Computed values

DFT (PBEsol) run on Y8O8STe3 [#123], external pressure of 8 GPa finished: change in volume = -7.529 %